At the PBE+D3(BJ) level, InGaS2 (space group R3m) shows a bulk modulus of 32 GPa.
At the PBE level, the point defect V_As^{×} in In3P2As (space group P3m1) (24-atom host supercell) (remark: doubtful) shows a net spin moment of the cell of 0.436 μB and a largest spin moment on one atom of 0.095 μB.
At the r2SCAN level, the point defect V_S^{×} (next to 1 Nb and 2 W) in a sheet of NbW2S6 (27-atom host supercell) shows a density of states within about 0.4 eV of the Fermi level of 0.236 states/eV per atom.
At the SevenNet-l3i5 (machine-learned potential) level, the point defect F_i^{×} in Zn2SSe (space group P3m1) (biaxially strained by +3% in the (0001) plane, supercell of 36 atoms, pure-element chemical potentials) shows a formation energy of -1.65 eV.
According to optB86b-vdW, the (001) surface of Sr2CuO3 (space group Immm) (18.8 Å film) (remark: doubtful: it includes the strain energy of another functional's geometry) has a surface energy of 0.81 J/m2.
According to MACE-MPA-0 (machine-learned potential), CdHgZnTe3 (space group P3m1) has a bulk modulus of 37 GPa.
At the PBE level, a (001)-oriented W2MoSi6 surface (space group C222) (13.2 Å thick film) shows a work function of 4.25 eV.
According to PBE, Hf2Nb4B2C3 (space group C2) has a volume of 13.1 Å³/atom.
At the r2SCAN level, a 2D form of Ga8TeSe3S4 (remark: doubtful: the cell and its end members may not have kept one structure) shows an energy of mixing from Ga2SeS and Ga2TeS as such sheets of -0.601 meV/atom.
At the r2SCAN level, a (11-20)-oriented AgCrTe2 surface (space group R3m) (4.1 Å thick film) shows a magnetic moment of 0.75 μB/atom.
At the PBEsol level, the point defect Ga_Hg (site 3 of 3) in HgZnS2 (space group P3m1) (1/9 substitution) shows a calculated gap between filled and empty levels of 0.000 eV and a calculated widest gap near the Fermi level of 0.219 eV.
According to PBEsol, LaYV2O8 (space group I-4m2) has a lattice constant a of 7.267 Å, a lattice constant c of 6.362 Å, a density of 4.524 g/cm³, a mean distance to the nearest neighbour of 1.819 Å and a shortest distance between two atoms of 1.706 Å.